Calculated properties

* Mn on the Cu site at the CSL interface between Al-terminated θ-CuAl₂(001) and Ta-terminated TaN(0001) in the WC structure, A = 1.08 nm² per solute, coincidence lattice of 3:15 surface meshes, azimuthal rotation 15°, TaN strained by 0.1% and -3.7%: r²SCAN (remark: not checked against measurements; an idealized interface, with no sites tried inside the TaN) minimum segregation energy over all sites, relative to a substitutional site in bulk CuAl₂ (negative if bound) -0.43 eV
* In dangling bond (backed by two As and two O) with added OH near the interface of Al2O3 on In-terminated InAs(001), interface 1 (cation-terminated upper (001) face of InAs under Al₂O₃), 1.0 Å into InAs: HISS (remark: one site in one model; the site was built around H, so may be tight; a lower structure may be missing; the passivant also bonds to other atoms; not checked against measurements) passivation ΔE referenced to molecular O₂ and H₂, midgap Fermi level of InAs, negative if exothermic -1.69 eV, ΔEr of passivation by H₂O releasing 1/2 H₂ (ΔEr < 0 exothermic), EF = midgap of InAs 1.06 eV
* adsorbed HI on a ruthenium (0001) surface already covered with 1.3 ethylbenzene molecules per square nanometer, 1.59 nm² cell, PhEt: ethylbenzene: r2SCAN+rVV10//rev-vdW-DF2 (remark: the same calculation in rev-vdW-DF2 missed its lab check on clean surfaces) ΔE_ads (negative for stable adsorption) -0.90 eV
* non-crystalline In–Ga–Zn oxide with [In]:[Ga]:[Zn] = 2:1:3, mean spectrum of 56 random O atoms, no defects present, broadening width 1 eV, energy scale anchored to the peak measured in ZnO: r2SCAN with a full core hole (remark: not checked against measurements; a learned potential made the glass) cross-section at the top of the only O K-edge NEXAFS peak 0.94 Mb